PET-OMat-S (machine-learned potential) predicts that ordered Ta<sub>0.5</sub>Nb<sub>0.5</sub>W (space group P4mm) has an alloy formation enthalpy from the P4/nmm parent compounds NbW and TaW of 0.972 meV/atom.